{"compound": "LaPd5Ga2", "space_group": "Immm", "method": "DFT-r2SCAN", "Ga 4s electron count per atom (filled states)": 1.2, "Ga 4s-band center vs. EF (occupied states) [eV]": -6.83, "Ga 4p electron count per atom (filled states)": 2.0, "Ga 4p-band center vs. EF (occupied states) [eV]": -3.41}